PBEsol run on SrGe2 in P-3m1 finished: electrical resistivity of a square nanowire 8 nm wide at 300 K = 89.2 μΩ·cm
PBEsol run on YAgSn in P63mc finished: electrical resistivity of a square nanowire 8 nm wide at 300 K = 69.7 μΩ·cm
PBEsol run on V8Rh in R-3 finished: electrical resistivity of a square nanowire 8 nm wide at 300 K = 28.3 μΩ·cm
PBEsol run on Tb2PtAl4Ge2 in I4/mmm finished: electrical resistivity of a square nanowire 8 nm wide at 300 K = 33.5 μΩ·cm
PBEsol run on LiMg3Pb2 in Pn-3m finished: electrical resistivity of a square nanowire 8 nm wide at 300 K = 64.1 μΩ·cm
PBEsol run on Tm2Zn17 in R-3m finished: electrical resistivity of a square nanowire 8 nm wide at 300 K = 37.0 μΩ·cm
PBEsol run on Sc2SnP in R-3m finished: electrical resistivity of a square nanowire 8 nm wide at 300 K = 43.2 μΩ·cm
PBEsol run on Zr3CuC in Cmcm finished: electrical resistivity of a square nanowire 8 nm wide at 300 K = 55.4 μΩ·cm
PBEsol run on Zr3Ge2 in P4/mbm finished: electrical resistivity of a square nanowire 8 nm wide at 300 K = 42.0 μΩ·cm
PBEsol run on A15 V3As in Pm-3n finished: electrical resistivity of a square nanowire 8 nm wide at 300 K = 83.1 μΩ·cm
PBEsol run on Ca4Ni2RuC5 in C2 finished: electrical resistivity of a square nanowire 8 nm wide at 300 K = 48.3 μΩ·cm
PBEsol run on Cu3BS4 in I-42m finished: electrical resistivity of a square nanowire 8 nm wide at 300 K = 46.5 μΩ·cm
PBEsol run on YCoSi2 in Cmcm finished: electrical resistivity of a square nanowire 8 nm wide at 300 K = 22.5 μΩ·cm
PBEsol run on CaAg10Al2 in Fmmm finished: electrical resistivity of a square nanowire 8 nm wide at 300 K = 23.6 μΩ·cm
PBEsol run on Sc2ZrN2 in Immm finished: electrical resistivity of a square nanowire 8 nm wide at 300 K = 24.2 μΩ·cm
PBEsol run on LaTe3 in Cmcm finished: electrical resistivity of a square nanowire 8 nm wide at 300 K = 38.2 μΩ·cm
PBEsol run on MgZr4N5 in I4/m finished: electrical resistivity of a square nanowire 8 nm wide at 300 K = 15.9 μΩ·cm
PBEsol run on L12 Ni3Ge finished: electrical resistivity of a square nanowire 8 nm wide at 300 K = 68.4 μΩ·cm
PBEsol run on Ti2NbBi in P4/mmm finished: electrical resistivity of a square nanowire 8 nm wide at 300 K = 30.9 μΩ·cm
PBEsol run on Nb3GaC2 in P63/mmc finished: electrical resistivity of a square nanowire 8 nm wide at 300 K = 60.9 μΩ·cm
PBEsol run on Zr3C2N in P-3m1 finished: electrical resistivity of a square nanowire 8 nm wide at 300 K = 27.6 μΩ·cm